Simulation summary

compound & case & functional & remark & result \\
\hline
gallium zinc oxide (amorphous, 5 Ga per 1 Zn) & Ga atom (bonded to 4 O; 2.87 Å from the defect) at an O vacancy (charge +2; the missing O was bonded to 3 Ga; nearest metals Ga at 2.1 Å, Ga at 2.6 Å, Ga at 2.7 Å, Ga at 2.9 Å and Ga at 3.8 Å) & r2SCAN & such values missed their lab check; a learned potential made the glass; includes a lasting rearrangement of the glass & quadrupole coupling C_Q of ⁷¹Ga -16.9 MHz; field-gradient asymmetry η 0.27 \\
indium gallium oxide (amorphous, 1 In per 5 Ga) & Ga atom (bonded to 5 O; 3.90 Å from the defect) at an O vacancy holding one H (charge -1; as H on metal; the missing O was bonded to 3 Ga; nearest metals Ga at 1.9 Å, Ga at 2.1 Å, Ga at 2.2 Å, Ga at 3.2 Å and Ga at 3.3 Å) & LAK on r2SCAN geometries & such values missed their lab check; a learned potential made the glass; metals trap two of the electrons, and in HSE06 such forms are almost never as stable as charge +1 & quadrupole coupling C_Q of ⁷¹Ga 13.0 MHz \\